{"compound": "2H ε-gallium selenide", "method": "GLLB-SC", "electron effective mass [m_e]": 0.13, "experiment": "GaSe (phase not stated): electron mass 0.5 m_e (in the basal plane)"}
{"compound": "YCu2Er", "space_group": "Fm-3m", "method": "PET-OMat-S (machine-learned potential)", "volume [Å³/atom]": 20.5}
{"compound": "rhombohedral CdSb₂TiS₆", "space_group": "R3", "system": "neutral Sb vacancy (V_{Sb}) (site 2 of 2), 30-atom cell", "method": "PBEsol", "mean outward shift of the defect site's first shell of neighbours [Å]": 0.025, "largest shift of a host atom [Å]": 0.239}
{"compound": "Sn₂TiZrS₈", "system": "2D sheet", "method": "r2SCAN", "mean distance to the nearest neighbour [Å]": 2.501, "height between the outermost atoms [Å]": 2.946, "lattice constant a [Å]": 7.217, "lattice constant b [Å]": 12.69, "mean distance from Zr to its 6 nearest neighbours [Å]": 2.574, "mean distance from Ti to its 6 nearest neighbours [Å]": 2.472}
{"compound": "VCrAs2", "space_group": "Pmc21", "system": "P substituting for As (next to 2 As, 2 Cr and 4 V), 12.5% P", "method": "r2SCAN", "density of states within about 0.4 eV of the Fermi level [states/eV per atom]": 0.729}
{"compound": "rhombohedral Al₃Ga₂As₅(112̄0) surface", "space_group": "R3m", "system": "8.1 Å film", "method": "rSCAN", "ionization potential [eV]": 5.52}
{"compound": "4H diamond (carbon)", "method": "HSEsol", "computed smallest direct gap [eV]": 6.659, "experiment": "C (diamond, Fd-3m): smallest direct gap 7.02 eV (single crystal, 295 K, reflectance)"}
{"compound": "orthorhombic InSc₄N₅", "space_group": "Immm", "method": "PBE", "remark": "doubtful", "mean electronic relative permittivity": 10.26}
{"compound": "Ba2PdO3", "space_group": "Immm", "system": "(010) surface, 6.2 Å film", "method": "PET-OMat-S (machine-learned potential)", "surface energy [J/m2]": 0.86}
{"compound": "trigonal WNbS₂Se₂", "space_group": "P3m1", "system": "Sb-on-Se substitution (Sb_{Se}) (next to 3 Nb), 1 in 8", "method": "PBE+D3(BJ)", "density of states within about 0.4 eV of the Fermi level [states/eV per atom]": 0.341}
{"compound": "trigonal Ga₄SeS₃", "space_group": "P3m1", "system": "neutral Ga-on-Se antisite (Ga_{Se}), under -0.8% of biaxial strain in the (0001) plane, 32-atom cell", "method": "rev-vdW-DF2", "remark": "doubtful", "net spin moment of the cell [μB]": 0.110, "largest spin moment on one atom [μB]": 0.011}
{"compound": "hexagonal MoSeTe", "space_group": "P6̄m2", "system": "neutral Se-on-Te antisite (Se_{Te}), 24-atom cell, from the pure elements", "method": "r²SCAN+rVV10", "remark": "doubtful: it includes the strain energy of another functional's geometry", "formation energy [eV]": -0.78}